* Cu3Ge2Ir2(010) surface [Ibam]: r²SCAN WF 4.55 eV
* NiSnYb(210) surface [Pnma], nonmagnetic calculation: r²SCAN WF 3.56 eV
* Ir5Si4(001) surface [P2/m]: r²SCAN WF 5.26 eV
* Hf2RuW3(10-17) surface [R-3m]: r²SCAN WF 3.92 eV